First-principles data

W(110) (clean surface), reaction HfCp(NMe2)3 → C11H22HfN3* + H* (by C-H scission; HfCp(NMe2)3 = (cyclopentadienyl)tris(dimethylamido)hafnium) at a full inhibitor layer of acetic acid (bound by AcOH → C2H3O2* + ½ H2; 7.4 per nm²), less one molecule per cell,, 1.48 nm² periodic slab, gas held at 10 Pa
functional: transition-state theory on optB88-vdW//r²SCAN+rVV10
remark: not checked against measurements; a product has no bond to the surface, and might desorb; with estimated vibrations
decadic logarithm of the reverse reaction rate constant, k in s⁻¹, at 250 °C: -0.4